| compound | system | method | remark | log₁₀(D / cm² s⁻¹) at 100 °C for EF = E_CBM, including trapping at q = -1 | log₁₀(D / cm² s⁻¹) at 200 °C for EF = E_CBM, including trapping at q = -1 | log₁₀(D / cm² s⁻¹) at 300 °C for EF = E_CBM, including trapping at q = -1 |
|---|---|---|---|---|---|---|
| interstitial H in amorphous InGaZnO4 of low density (5.24 g/cm³) | mean over samples | HISS + transition-state theory with r2SCAN prefactors | a learned potential made the glass; the activation energy is too high, to judge by measurements | -21.2 | -17.0 | -14.3 |